{"compound": "Al3GdSrO7", "space_group": "Cmm2, No. 35", "method": "r2SCAN", "O 2p orbital occupancy per atom": 5.2, "centre of gravity of the occupied O 2p states with respect to the top of the valence band [eV]": -1.81}